At the HSE06, intrinsic part, bands filled at 300 K level, C7Ta13Ti (P3) (remark: two meshes differ by 65) shows an unconventional spin Hall conductivity (HSE06, spin polarisation along the spin flow) of 93 ħ/e S/cm. At the HSE06, intrinsic part, bands filled at 300 K level, D024 ZrPt3 (P63/mmc) (remark: two meshes differ by 19) shows an unconventional spin Hall conductivity (HSE06, spin polarisation along the spin flow) of 17 ħ/e S/cm.